Simulation summary

Calculations on MnAg5 (Cmmm, No. 65) with SevenNet-l3i5 (machine-learned potential) yield a formation energy of 0.10 eV/atom. Calculations on ordered Cu2HfSe2.5S0.5 (Pm, No. 6) with LDA (remark: doubtful: it includes the strain energy of another functional's geometry) yield a formation energy of -0.75 eV/atom. Calculations on Rb2MgZn2S4 (C2/m, No. 12) with PBEsol yield a formation energy of -1.12 eV/atom. Calculations on C4H6S4 (P21/c, No. 14) with PBEsol+D3(BJ) (remark: doubtful: it includes the strain energy of another functional's geometry) yield a formation energy of -0.03 eV/atom. With r2SCAN+D3(BJ), we obtain for C4H3N3 (Pc, No. 7) a formation energy of 0.04 eV/atom. With HSE06, we obtain for Ti2CoIrGe2 (Pmc21) a formation energy of -0.65 eV/atom. With r²SCAN, we obtain for LaRu2AsP (I4mm, No. 107) a formation energy of -1.02 eV/atom. With mBEEF, we obtain for LaAuZn2Si (Imm2) (remark: doubtful: it includes the strain energy of another functional's geometry) a formation energy of -0.60 eV/atom.